{"compound": "a parallel bilayer of SnSe2 on GaSe in AbbA AbC stacking", "system": "sites lettered from the bottom, anions in capitals, strained to a common lattice", "method": "rev-vdW-DF2", "remark": "not checked against measurements", "electrostatic potential offset between vacuum plateaus (top minus bottom) [mV]": -87.2}
{"compound": "a 5-layer stack of WS2 in AbA BaB CbC BaB AbA stacking", "system": "sites lettered from the bottom, anions in capitals", "method": "HSE06-D3(BJ) on r2SCAN+rVV10 geometries", "remark": "not checked against measurements", "electrostatic potential offset between vacuum plateaus (top minus bottom) [mV]": 0.0, "perpendicular 2D polarization P_⊥ (positive from bottom to top) [pC/m]": 0.000}
{"compound": "4-monolayer-thick WSe2 film stacked AbA/BcB/CbC/AcA from bottom to top", "system": "bottom-up stacking notation, uppercase anions", "method": "HSE06-D3(BJ) on r2SCAN+rVV10 geometries", "remark": "not checked against measurements", "electrostatic potential offset between vacuum plateaus (top minus bottom) [mV]": -0.1, "perpendicular 2D polarization P_⊥ (positive from bottom to top) [pC/m]": -0.001}